Calculated properties

Compound  Symmetry  System  Theory  Remark  Result  measured
TiNiGe  P-6m2  -  hybrid DFT (HSE06)  without LO-TO splitting  top zone-centre optical mode 298 cm-1  -
BaCa$_{3}$Zn$_{4}$Ge$_{4}$  C2/m  -  hybrid DFT (HSE06)  -  average volume per atom 23.6 Å³/atom  -
Ga$_{2}$AlNP$_{2}$  P3m1  +3% biaxial strain in the (0001) plane  PET-OMAD-S+D3(BJ) (machine-learned potential)  -  average volume per atom 17.3 Å³/atom  -
rock-salt ZrN  Fm-3m  -  DFT (PBEsol)  -  bulk modulus B$_{0}$ 271 GPa  bulk modulus = 248 GPa
beta-W  -  +0.5% uniaxial strain along [110]  HSEsol+SOC  -  near-Fermi-level density of states (DOS, window half-width ≈ 0.2 eV) 0.261 states/eV per atom; strain energy E$_{s}$ 0.444 meV per atom; uniaxial stress (tension positive) 1.762 GPa  -
KMgBiBr$_{6}$  P312  -  hybrid DFT (HSE06)  -  average volume per atom 36.4 Å³/atom  -
LaPtAl$_{3}$  I4mm  -  DFT (PBEsol)  -  near-Fermi-level density of states (DOS, window half-width ≈ 0.2 eV) 0.519 states/eV per atom; G$_{H}$ 46.52 GPa; Hill-averaged Young's modulus 120.6 GPa; c$_{11}$ 156.1 GPa; c$_{12}$ 52.10 GPa; c$_{13}$ 78.17 GPa  -
Mo$_{4}$InGeC$_{2}$  P-6m2  -  PET-MAD-S 1.6 (machine-learned potential)  -  bulk modulus B$_{0}$ 175 GPa  -